{"compound": "TiC", "space_group": "Fm-3m", "system": "N migration by the interstitial mechanism, at rest N takes a site of C and pushes that atom out", "method": "RPBE + harmonic transition-state theory on rescaled r2SCAN geometries and vibrations", "remark": "not checked against measurements; the lowest interstitial has a host atom off its site, which may take a high barrier to reach; in the undisturbed crystal it would dissolve less, bind to vacancies much more strongly and perhaps move faster; most of the impurity would be trapped at vacancies, so a measured diffusivity would be lower", "log₁₀[D(100 °C)/(m² s⁻¹)]": -46.7, "log₁₀[D(400 °C)/(m² s⁻¹)]": -29.3, "log₁₀[D(800 °C)/(m² s⁻¹)]": -21.2, "apparent activation energy of the diffusion coefficient at 400 °C [eV]": 2.89, "base-10 logarithm of the Arrhenius prefactor for diffusion in m²/s at 400 °C": -7.6}
{"compound": "cubic silver (Ag)", "space_group": "#225", "system": "C_i diffusion", "method": "r2SCAN+rVV10 + harmonic transition-state theory on rescaled r2SCAN geometries and vibrations", "remark": "the same calculation in r2SCAN missed its lab check on diffusivities", "log₁₀[D(100 °C)/(m² s⁻¹)]": -17.2, "log₁₀[D(400 °C)/(m² s⁻¹)]": -11.9, "log₁₀[D(800 °C)/(m² s⁻¹)]": -9.4, "apparent activation energy of the diffusion coefficient at 400 °C [eV]": 0.88, "base-10 logarithm of the Arrhenius prefactor for diffusion in m²/s at 400 °C": -5.3}
{"compound": "WC", "space_group": "P-6m2", "system": "Ar migration by the interstitial mechanism, at rest Ar takes a site of C and pushes that atom out, in the slowest direction, nearly isotropic", "method": "r2SCAN + harmonic transition-state theory", "remark": "not checked against measurements; the small cell strains the interstitial, raising its energy; the small cell strains the saddle, raising its energy; most of the impurity would be trapped at vacancies, so a measured diffusivity would be lower", "log₁₀[D(100 °C)/(m² s⁻¹)]": -47.1, "log₁₀[D(400 °C)/(m² s⁻¹)]": -29.2, "log₁₀[D(800 °C)/(m² s⁻¹)]": -21.0, "apparent activation energy of the diffusion coefficient at 400 °C [eV]": 2.96, "base-10 logarithm of the Arrhenius prefactor for diffusion in m²/s at 400 °C": -7.0}
{"compound": "orthorhombic titanium disilicide (TiSi2)", "space_group": "#63", "system": "P_i diffusion, at rest P takes a site of Si and pushes that atom out, in the fastest direction, along [001]", "method": "r2SCAN+rVV10 + harmonic transition-state theory on rescaled r2SCAN geometries and vibrations", "remark": "not checked against measurements; the lowest interstitial has a host atom off its site, which may take a high barrier to reach; in the undisturbed crystal it would dissolve less, bind to vacancies more strongly and perhaps move faster; one saddle of the network is mostly a move of host atoms, with an assumed prefactor; a lower path may have been missed; most of the impurity would be trapped at vacancies, so a measured diffusivity would be lower; reaching this path from the most stable site may cost more", "log₁₀[D(100 °C)/(m² s⁻¹)]": -18.9, "log₁₀[D(400 °C)/(m² s⁻¹)]": -13.7, "log₁₀[D(800 °C)/(m² s⁻¹)]": -11.4, "apparent activation energy of the diffusion coefficient at 400 °C [eV]": 0.85, "base-10 logarithm of the Arrhenius prefactor for diffusion in m²/s at 400 °C": -7.4}
{"compound": "Hf", "space_group": "P63/mmc", "system": "B migration by the interstitial mechanism, in the fastest direction, within the (001) plane", "method": "RPBE + harmonic transition-state theory on rescaled r2SCAN geometries and vibrations", "remark": "the same calculation in r2SCAN missed its lab check on diffusivities", "log₁₀[D(100 °C)/(m² s⁻¹)]": -33.5, "log₁₀[D(400 °C)/(m² s⁻¹)]": -21.0, "log₁₀[D(800 °C)/(m² s⁻¹)]": -15.3, "apparent activation energy of the diffusion coefficient at 400 °C [eV]": 2.07, "base-10 logarithm of the Arrhenius prefactor for diffusion in m²/s at 400 °C": -5.6}
{"compound": "Mo3Si", "space_group": "Pm-3n", "system": "Br migration by the interstitial mechanism", "method": "r2SCAN + harmonic transition-state theory", "remark": "not checked against measurements; the small cell strains the interstitial, raising its energy; the small cell strains the saddle, raising its energy; most of the impurity would be trapped at vacancies, so a measured diffusivity would be lower", "log₁₀[D(100 °C)/(m² s⁻¹)]": -8.7, "log₁₀[D(400 °C)/(m² s⁻¹)]": -7.9, "log₁₀[D(800 °C)/(m² s⁻¹)]": -7.6, "apparent activation energy of the diffusion coefficient at 400 °C [eV]": 0.12, "base-10 logarithm of the Arrhenius prefactor for diffusion in m²/s at 400 °C": -7.0}
{"compound": "tetragonal niobium trialuminide (NbAl3)", "space_group": "#139", "system": "S_i diffusion, in the fastest direction, nearly isotropic", "method": "r2SCAN+rVV10 + harmonic transition-state theory on rescaled r2SCAN geometries and vibrations", "remark": "not checked against measurements; most of the impurity would be trapped at vacancies, so a measured diffusivity would be lower; reaching this path from the most stable site may cost more", "log₁₀[D(100 °C)/(m² s⁻¹)]": -20.2, "log₁₀[D(400 °C)/(m² s⁻¹)]": -13.9, "log₁₀[D(800 °C)/(m² s⁻¹)]": -10.8, "apparent activation energy of the diffusion coefficient at 400 °C [eV]": 1.07, "base-10 logarithm of the Arrhenius prefactor for diffusion in m²/s at 400 °C": -5.8}
{"compound": "hexagonal AlTi2N", "space_group": "#194", "system": "C_i diffusion, at rest C takes a site of N and pushes that atom out, in the fastest direction, within the (001) plane", "method": "RPBE + harmonic transition-state theory on rescaled r2SCAN geometries and vibrations", "remark": "not checked against measurements; the lowest interstitial has a host atom off its site, which may take a high barrier to reach; in the undisturbed crystal it would dissolve less, bind to vacancies more strongly and perhaps move faster; reaching this path from the most stable site may cost more", "log₁₀[D(100 °C)/(m² s⁻¹)]": -31.4, "log₁₀[D(400 °C)/(m² s⁻¹)]": -20.4, "log₁₀[D(800 °C)/(m² s⁻¹)]": -15.2, "apparent activation energy of the diffusion coefficient at 400 °C [eV]": 1.84, "base-10 logarithm of the Arrhenius prefactor for diffusion in m²/s at 400 °C": -6.6}
{"compound": "V2N", "space_group": "P-31m", "system": "F migration by the interstitial mechanism, in the slowest direction, along [001]", "method": "r2SCAN+rVV10 + harmonic transition-state theory on rescaled r2SCAN geometries and vibrations", "remark": "not checked against measurements; reaching this path from the most stable site may cost more", "log₁₀[D(100 °C)/(m² s⁻¹)]": -35.2, "log₁₀[D(400 °C)/(m² s⁻¹)]": -22.3, "log₁₀[D(800 °C)/(m² s⁻¹)]": -16.4, "apparent activation energy of the diffusion coefficient at 400 °C [eV]": 2.14, "base-10 logarithm of the Arrhenius prefactor for diffusion in m²/s at 400 °C": -6.3}
{"compound": "hexagonal hafnium diboride (HfB2)", "space_group": "#191", "system": "Cl_i diffusion, in the fastest direction, along [001]", "method": "PBEsol + harmonic transition-state theory on rescaled r2SCAN geometries and vibrations", "remark": "not checked against measurements; most of the impurity would be trapped at vacancies, so a measured diffusivity would be lower", "log₁₀[D(100 °C)/(m² s⁻¹)]": -19.4, "log₁₀[D(400 °C)/(m² s⁻¹)]": -13.5, "log₁₀[D(800 °C)/(m² s⁻¹)]": -10.8, "apparent activation energy of the diffusion coefficient at 400 °C [eV]": 0.98, "base-10 logarithm of the Arrhenius prefactor for diffusion in m²/s at 400 °C": -6.2}
{"compound": "added oxygen atom in amorphous W36Si14N50", "system": "mean over cells, no tunneling", "method": "r2SCAN + harmonic transition-state theory", "remark": "not checked against measurements; for H in metallic glasses such barriers are mostly above the measured ones; a learned potential made the glass; may be off by several orders of magnitude", "diffusion coefficient at 25 °C as log₁₀(D/(m²/s))": -72.4, "diffusion coefficient at 100 °C as log₁₀(D/(m²/s))": -59.2, "diffusion coefficient at 400 °C as log₁₀(D/(m²/s))": -35.7}
{"compound": "cubic tungsten mononitride (WN)", "space_group": "#221", "system": "C_i diffusion, on the way C takes a site of N and pushes that atom out", "method": "PBEsol + harmonic transition-state theory on rescaled r2SCAN geometries and vibrations", "remark": "not checked against measurements; a lower path may have been missed; reaching this path from the most stable site may cost more", "log₁₀[D(100 °C)/(m² s⁻¹)]": -79.9, "log₁₀[D(400 °C)/(m² s⁻¹)]": -46.6, "log₁₀[D(800 °C)/(m² s⁻¹)]": -31.1, "apparent activation energy of the diffusion coefficient at 400 °C [eV]": 5.54, "base-10 logarithm of the Arrhenius prefactor for diffusion in m²/s at 400 °C": -5.1}